Compound	Space group	System	Theory	Result
tetragonal CaNiN	P4_2/mmc	magnesium replacing nickel (Mg_Ni), 1 in 8	DFT (PBEsol)	near-Fermi-level density of states (DOS, window half-width ≈ 0.4 eV) 0.503 states/eV per atom; electron spin polarization in an energy window around E_F -11.42 %; largest on-site spin moment 0.412 Bohr magnetons
monoclinic Ir3Ni7	C2/m	neutral hydrogen in an interstitial position (H_i), 30-atom cell	HSEsol	near-Fermi-level density of states (DOS, window half-width ≈ 0.4 eV) 0.863 states/eV per atom
2H-TaSe2	P63/mmc	Gd substituting for Ta, 1 in 8	HSE06+D3(BJ)	near-Fermi-level density of states (DOS, window half-width ≈ 0.4 eV) 0.214 states/eV per atom; electron spin polarization in an energy window around E_F -15.21 %; net spin magnetization integrated over the cell 5.024 Bohr magnetons; largest on-site spin moment 7.046 Bohr magnetons
monoclinic TaMo3Ge7Si	Pm	manganese replacing molybdenum (Mn_Mo) (next to 9 Ge), 1 in 6	DFT (PBEsol)	near-Fermi-level density of states (DOS, window half-width ≈ 0.4 eV) 0.251 states/eV per atom
monoclinic Ta5TiC5Si	Cm	-	DFT (PBEsol)	near-Fermi-level density of states (DOS, window half-width ≈ 0.4 eV) 0.327 states/eV per atom
NbVSb4	Cm	Hf substituting for Nb, 1 in 6	optB88-vdW	near-Fermi-level density of states (DOS, window half-width ≈ 0.4 eV) 0.400 states/eV per atom
cubic YAg	Pm-3m	neutral yttrium antisite on the silver site (Y_Ag), 32-atom cell	vdW-DF-cx	near-Fermi-level density of states (DOS, window half-width ≈ 0.4 eV) 0.988 states/eV per atom
Ru3Ge7	Im-3m	-	DFT (PBEsol)	near-Fermi-level density of states (DOS, window half-width ≈ 0.4 eV) 0.467 states/eV per atom